Simulation summary

V/o-HfO2/V stack in short circuit ((001)-oriented Pca2_1 film, (110)-oriented metal), 8 cation planes thick, bcc V strained to fit the film, abrupt single-domain model, polarization counted from cubic fluorite, planes counted from the interface that the polarization points away from
functional: r²SCAN+rVV10
remark: not checked against measurements
average atoms-in-molecules (AIM) charge per cation in cation layer 1: 2.35 e
average atoms-in-molecules (AIM) charge per cation in cation layer 2: 2.66 e
average atoms-in-molecules (AIM) charge per cation in cation layer 3: 2.66 e
average atoms-in-molecules (AIM) charge per cation in cation layer 4: 2.66 e
average atoms-in-molecules (AIM) charge per cation in cation layer 5: 2.66 e
average atoms-in-molecules (AIM) charge per cation in cation layer 6: 2.66 e

Ru/o-Hf0.5Zr0.5O2/Ru stack in short circuit ((111)-oriented Pca2_1 film, (0001)-oriented metal), 6 cation planes thick, ordered alloy, hcp Ru strained to fit the film, abrupt single-domain model, polarization counted from cubic fluorite, with W in place of all the outermost cations and 1 O added for each outermost cation at its top interface, polarized away from the top interface, planes counted from the interface that the polarization points away from
functional: r²SCAN+rVV10
remark: not checked against measurements; the film became distorted at an interface
average atoms-in-molecules (AIM) charge per cation in cation layer 1: 2.64 e
average atoms-in-molecules (AIM) charge per cation in cation layer 2: 2.67 e
average atoms-in-molecules (AIM) charge per cation in cation layer 3: 2.67 e
average atoms-in-molecules (AIM) charge per cation in cation layer 4: 2.67 e
average atoms-in-molecules (AIM) charge per cation in cation layer 5: 2.67 e
average atoms-in-molecules (AIM) charge per cation in cation layer 6: 2.52 e

short-circuited Ir(001)/PbTiO3(001)/Ir(001) capacitor with a tetragonal P4mm film, 17 cation planes thick, ending in TiO2, fcc Ir strained to fit the film, abrupt single-domain model, planes counted from the interface that the polarization points away from
functional: r²SCAN+rVV10
remark: not checked against measurements
average atoms-in-molecules (AIM) charge per cation in cation layer 1: 2.20 e
average atoms-in-molecules (AIM) charge per cation in cation layer 2: 1.44 e
average atoms-in-molecules (AIM) charge per cation in cation layer 3: 2.30 e
average atoms-in-molecules (AIM) charge per cation in cation layer 4: 1.43 e
average atoms-in-molecules (AIM) charge per cation in cation layer 5: 2.30 e
average atoms-in-molecules (AIM) charge per cation in cation layer 6: 1.43 e

(0001)-oriented wurtzite Al0.67Sc0.33N between short-circuited silicon-terminated CoSi2(111) electrodes, 8 cation planes thick, ordered alloy with zigzag chains of the rarer cation, fluorite-type CoSi2 strained to fit the film, abrupt single-domain model, polarized from bottom to top, with one N moved from the film's outermost layer into the electrode at the top interface, one per 83 Å², neutral cell, planes counted from the interface that the polarization points away from
functional: r²SCAN+rVV10
remark: not checked against measurements; an electrode reconstructed
average atoms-in-molecules (AIM) charge per cation in cation layer 1: 2.21 e
average atoms-in-molecules (AIM) charge per cation in cation layer 2: 2.23 e
average atoms-in-molecules (AIM) charge per cation in cation layer 3: 2.23 e
average atoms-in-molecules (AIM) charge per cation in cation layer 4: 2.23 e
average atoms-in-molecules (AIM) charge per cation in cation layer 5: 2.23 e
average atoms-in-molecules (AIM) charge per cation in cation layer 6: 2.23 e

wurtzite AlN(0001) film sandwiched between two Mo(110) electrodes under short-circuit boundary conditions, 8 cation planes thick, bcc Mo strained to fit the film, abrupt single-domain model, planes counted from the interface that the polarization points away from
functional: r²SCAN+rVV10
remark: not checked against measurements
average atoms-in-molecules (AIM) charge per cation in cation layer 1: 2.38 e
average atoms-in-molecules (AIM) charge per cation in cation layer 2: 2.40 e
average atoms-in-molecules (AIM) charge per cation in cation layer 3: 2.40 e
average atoms-in-molecules (AIM) charge per cation in cation layer 4: 2.40 e
average atoms-in-molecules (AIM) charge per cation in cation layer 5: 2.40 e
average atoms-in-molecules (AIM) charge per cation in cation layer 6: 2.40 e

short-circuited Pd(001)/KNbO3(001)/Pd(001) capacitor with a tetragonal P4mm film, 16 cation planes thick, ending in NbO2 below and KO above, fcc Pd strained to fit the film, abrupt single-domain model, polarized toward the top interface, planes counted from the interface that the polarization points away from
functional: r²SCAN+rVV10
remark: not checked against measurements
average atoms-in-molecules (AIM) charge per cation in cation layer 1: 2.66 e
average atoms-in-molecules (AIM) charge per cation in cation layer 2: 0.84 e
average atoms-in-molecules (AIM) charge per cation in cation layer 3: 2.84 e
average atoms-in-molecules (AIM) charge per cation in cation layer 4: 0.83 e
average atoms-in-molecules (AIM) charge per cation in cation layer 5: 2.84 e
average atoms-in-molecules (AIM) charge per cation in cation layer 6: 0.83 e

Pt/o-Hf0.5Zr0.5O2/Pt stack in short circuit ((001)-oriented Pca2_1 film, (111)-oriented metal), 8 cation planes thick, ordered alloy, fcc Pt strained to fit the film, abrupt single-domain model, polarization counted from cubic fluorite, polarized from bottom to top, with one O moved from the film's outermost layer into the electrode at the bottom interface, one per 53 Å², neutral cell, planes counted from the interface that the polarization points away from
functional: r²SCAN+rVV10
remark: not checked against measurements; the electrode is strained by up to 5.7%; an electrode reconstructed
average atoms-in-molecules (AIM) charge per cation in cation layer 1: 2.58 e
average atoms-in-molecules (AIM) charge per cation in cation layer 2: 2.67 e
average atoms-in-molecules (AIM) charge per cation in cation layer 3: 2.67 e
average atoms-in-molecules (AIM) charge per cation in cation layer 4: 2.67 e
average atoms-in-molecules (AIM) charge per cation in cation layer 5: 2.67 e
average atoms-in-molecules (AIM) charge per cation in cation layer 6: 2.68 e

short-circuited capacitor of tetragonal P4mm BaTiO3(001) with Ni-terminated NiAl(001) electrodes, 16 cation planes thick, ending in TiO2 below and BaO above, CsCl-type NiAl strained to fit the film, abrupt single-domain model, polarized toward the top interface, reached by spontaneous reversal from the opposite polarity, planes counted from the interface that the polarization points away from
functional: r²SCAN+rVV10
remark: not checked against measurements
average atoms-in-molecules (AIM) charge per cation in cation layer 1: 2.16 e
average atoms-in-molecules (AIM) charge per cation in cation layer 2: 1.57 e
average atoms-in-molecules (AIM) charge per cation in cation layer 3: 2.29 e
average atoms-in-molecules (AIM) charge per cation in cation layer 4: 1.56 e
average atoms-in-molecules (AIM) charge per cation in cation layer 5: 2.29 e
average atoms-in-molecules (AIM) charge per cation in cation layer 6: 1.56 e

wurtzite Al0.67Sc0.33N(0001) film sandwiched between two Pt(111) electrodes under short-circuit boundary conditions, 8 cation planes thick, ordered alloy with zigzag chains of the rarer cation, fcc Pt strained to fit the film, abrupt single-domain model, with Al in place of all the outermost cations at its top interface, polarized away from the top interface, planes counted from the interface that the polarization points away from
functional: r²SCAN+rVV10
remark: not checked against measurements
average atoms-in-molecules (AIM) charge per cation in cation layer 1: 2.39 e
average atoms-in-molecules (AIM) charge per cation in cation layer 2: 2.23 e
average atoms-in-molecules (AIM) charge per cation in cation layer 3: 2.23 e
average atoms-in-molecules (AIM) charge per cation in cation layer 4: 2.23 e
average atoms-in-molecules (AIM) charge per cation in cation layer 5: 2.23 e
average atoms-in-molecules (AIM) charge per cation in cation layer 6: 2.23 e

a shorted capacitor of polar (Pca21) Hf0.5Zr0.5O2 (001) between W(110) electrodes, 8 cation planes thick, ordered alloy, bcc W strained to fit the film, abrupt single-domain model, polarization counted from cubic fluorite, with 1/2 O removed and 1/2 N added for each outermost cation at its top interface, polarized toward the top interface, planes counted from the interface that the polarization points away from
functional: r²SCAN+rVV10
remark: not checked against measurements
average atoms-in-molecules (AIM) charge per cation in cation layer 1: 2.43 e
average atoms-in-molecules (AIM) charge per cation in cation layer 2: 2.67 e
average atoms-in-molecules (AIM) charge per cation in cation layer 3: 2.67 e
average atoms-in-molecules (AIM) charge per cation in cation layer 4: 2.67 e
average atoms-in-molecules (AIM) charge per cation in cation layer 5: 2.67 e
average atoms-in-molecules (AIM) charge per cation in cation layer 6: 2.67 e

Mo/o-Hf0.5Zr0.5O2/Mo stack in short circuit ((001)-oriented Pca2_1 film, (110)-oriented metal), 8 cation planes thick, ordered alloy, bcc Mo strained to fit the film, abrupt single-domain model, polarization counted from cubic fluorite, with Nb in place of all the outermost cations and 1/2 O added for each outermost cation at its top interface, polarized away from the top interface, planes counted from the interface that the polarization points away from
functional: r²SCAN+rVV10
remark: not checked against measurements
average atoms-in-molecules (AIM) charge per cation in cation layer 1: 2.47 e
average atoms-in-molecules (AIM) charge per cation in cation layer 2: 2.67 e
average atoms-in-molecules (AIM) charge per cation in cation layer 3: 2.67 e
average atoms-in-molecules (AIM) charge per cation in cation layer 4: 2.67 e
average atoms-in-molecules (AIM) charge per cation in cation layer 5: 2.67 e
average atoms-in-molecules (AIM) charge per cation in cation layer 6: 2.67 e

short-circuited TaN(111)/Hf0.5Zr0.5O2(001)/TaN(111) capacitor with a polar Pca2_1 film and Ta-terminated electrodes, 4 cation planes thick, ordered alloy, rock-salt TaN strained to fit the film, abrupt single-domain model, polarization counted from cubic fluorite, planes counted from the interface that the polarization points away from
functional: r²SCAN+rVV10
remark: not checked against measurements; an electrode reconstructed
average atoms-in-molecules (AIM) charge per cation in cation layer 1: 2.36 e
average atoms-in-molecules (AIM) charge per cation in cation layer 2: 2.66 e
average atoms-in-molecules (AIM) charge per cation in cation layer 3: 2.66 e
average atoms-in-molecules (AIM) charge per cation in cation layer 4: 2.12 e